Calculated properties

| Compound | System | Method | Remark | Result |
|---|---|---|---|---|
| AlN(10-10) surface with every topmost Al capped by one NH2 and every topmost N by one H | surface N atom (bonded to 2 H and Al, and to Al of the adsorbate; donating 2 H bonds to N; level with the adsorbate-free surface's top heavy atom) beside the adsorbed product of the step N-H* + AlMe3 → N-AlMe2* + CH4, adsorbate coverage of 1.08 per nm² | r²SCAN ΔSCF on r²SCAN+rVV10 geometries | its lab check passed, but had no case like this; the product may have lower forms | N 1s core ionization energy (relative to the vacuum level of the surface with no adsorbate, calibrated using one experimental peak) 402.63 eV; EB(N 1s) − EB(substrate N 1s) 1.77 eV; N 1s CLS in the initial-state approximation, relative to the substrate peak 0.72 eV; final-state (screening) contribution to the N 1s binding energy shift from the substrate line 1.05 eV |
| an adlayer of CH on Si-terminated C54-TiSi2(111) | 1.36 nm² cell | RPBE//rev-vdW-DF2 | not checked against measurements | ΔEf per adsorbate at 0.7 nm^-2 vs. CH4(g) and H2(g), mean 1.54 eV; ΔEf per adsorbate at 2.2 nm^-2 vs. CH4(g) and H2(g), mean 1.48 eV; ΔEf per adsorbate at 4.4 nm^-2 vs. CH4(g) and H2(g), mean 1.45 eV |
| thermal atomic layer deposition of iridium on the Ir(111) surface from Ir(MeCp)(chd) followed by O2 and then CH3OH | doses: 10 Pa for 2 s then 100 Pa for 10 s then 100 Pa for 10 s, with 5 s purges, chd: 1,3-cyclohexadiene | a mean-field microkinetic model on optB88-vdW//rev-vdW-DF2 (worse than guessing on published processes) | this model missed its lab check; the model has no sink for the precursor's carbon, so any that stays limits growth | low-temperature edge of the ALD window for temperatures scanned from 50 to 400 °C 225 °C |
| *CH3Br → *CH3 + *Br over Mo(321) | - | harmonic transition-state theory on RPBE//rev-vdW-DF2 | - | base-10 logarithm of the forward reaction rate constant in s⁻¹ at 200 °C 10.6; base-10 logarithm of the forward reaction rate constant in s⁻¹ at 300 °C 11.0; base-10 logarithm of the forward reaction rate constant in s⁻¹ at 400 °C 11.2; log10 of the reverse rate constant in s⁻¹ at 300 °C, per site at unit coverages -11.6; log10 of the probability of reaction per surface impingement from the gas at 300 °C -0.8 |
| c-[C(CH(CH3)2)CH2CH2CH(CH3)CH2CH2]* → c-[C(CH(CH3)2)CH2CH2CH(CH3)CH2CH]* + H* on Ru(0001) | - | rev-vdW-DF2 | this method missed its lab check | energy barrier for the surface reaction from the adsorbed initial state 0.53 eV |
| am-InGaZnO4 | O atom (bonded to 1 In, 2 Ga and 1 Zn; 2.65 Å from the defect) at an O vacancy (charge 0; the missing O was bonded to 3 In and 1 Zn; nearest metals Zn at 1.6 Å, In at 2.0 Å, In at 2.3 Å, In at 2.5 Å and Zn at 3.0 Å) | HSE06 on r²SCAN geometries | such values missed their lab check; a learned potential made the glass; the sign means little, as η is near 1 | electric quadrupole coupling constant C_Q of the O-17 nucleus -1.15 MHz |
| bcc Mo(110) / L12 Ni3Si(111) junction | written bottom/top, 12:4 surface unit cells matched, mismatch strain up to 2.5%, each crystal twisted by 7° from the previous one (close-packed rows) | r²SCAN | an idealized interface | Mo–Ni3Si interlayer spacing (Mo bottom, Ni3Si top) 2.21 Å; shortest cross-interface Mo-Si distance, bottom Mo to top Ni3Si 2.57 Å; shortest cross-interface Mo-Ni distance, bottom Mo to top Ni3Si 2.52 Å |
| gas-phase ion-pair formation e⁻ + [AlMe2(OiPr)]2 → AlMe2(OiPr)⁺ + AlMe2(OiPr)⁻ + e⁻ | - | r²SCAN-D4//ωB97X-D3(BJ) | not checked against measurements | 0 K thermochemical threshold energy 11.15 eV |